Simulation summary

ZrFe3 (11-20) surface (No. 166)
functional: DFT-r2SCAN
surface energy: 2.42 J m⁻²

K3SbS3 (201) surface (No. 198)
functional: r2SCAN+rVV10
surface energy: 0.37 J m⁻²

Ta2ReB2 (211) surface (No. 127)
functional: DFT-r2SCAN
surface energy: 3.33 J m⁻²

MnAu2GeS4 (I-4), (100) surface
functional: DFT-r2SCAN
surface energy: 0.26 J m⁻²

Sc4C3 (I-43d), (100) surface
functional: DFT-r2SCAN
remark: may be polar
surface energy: 2.13 J m⁻²

Sc4BS3 (R-3m), (01-18) surface
functional: DFT (LDA)
surface energy: 0.97 J m⁻²

BaGeTeO6 (20-23) surface (No. 188)
functional: r2SCAN+rVV10
remark: may be polar
surface energy: 1.17 J m⁻²

Cs4O (001) surface (No. 141)
functional: r2SCAN+rVV10
surface energy: 0.08 J m⁻²

scheelite-type BaWO4 (112) surface
functional: r2SCAN+U
surface energy: 0.53 J m⁻²

Mo2S3 (10-1) surface (No. 11)
functional: DFT-PBEsol
surface energy: 0.33 J m⁻²

YHfCoAs2 (10-10) surface (No. 186), no spin
functional: DFT-r2SCAN
surface energy: 1.58 J m⁻²

NiP2O6 (C2/c), (11-1) surface
functional: r2SCAN+U
surface energy: 0.82 J m⁻²

Sc2Mn3Al (40-1) surface (No. 5)
functional: DFT-r2SCAN
surface energy: 1.63 J m⁻²

Lu2Si2O7 (C2/m), (132) surface
functional: DFT-r2SCAN
surface energy: 1.36 J m⁻²

Pr2Ni3Ge5 (101) surface (No. 72), no spin
functional: DFT-r2SCAN
surface energy: 1.12 J m⁻²

TaMo4 (110) surface (No. 87)
functional: DFT-r2SCAN
surface energy: 3.41 J m⁻²

AgBiW2O8 (130) surface (No. 12)
functional: DFT-r2SCAN
surface energy: 0.43 J m⁻²

CaZn2As2 (20-21) surface (No. 164)
functional: DFT-r2SCAN
surface energy: 0.65 J m⁻²

Hf2CBi (R-3m), (0001) surface
functional: DFT-r2SCAN
surface energy: 0.68 J m⁻²

TlZn3GaO6 (R3m), (10-11) surface
functional: DFT-r2SCAN
remark: may be polar
surface energy: 0.93 J m⁻²

NaIn5S8 (100) surface (No. 216)
functional: r2SCAN+rVV10
remark: may be polar
surface energy: 0.53 J m⁻²

Mg2IrCu3 (11-20) surface (No. 166)
functional: DFT-r2SCAN
surface energy: 1.63 J m⁻²

CaZn4Te5 (101) surface (No. 119)
functional: r2SCAN+rVV10
surface energy: 0.47 J m⁻²

Nb2PdAl3 (10-11) surface (No. 194)
functional: DFT-r2SCAN
surface energy: 2.33 J m⁻²